crystal, space group, case, theory, mean surface energy [J/m²], filled surface states above valence top [eV], mean tensile surface stress averaged over directions [N/m]
orthorhombic Al6Ba2O11 (010) surface, Pnnm, "top layer 2 Al, then O and, on the other side, top layer Ba, then 2 O", r²SCAN, 1.49, 0.61, -0.3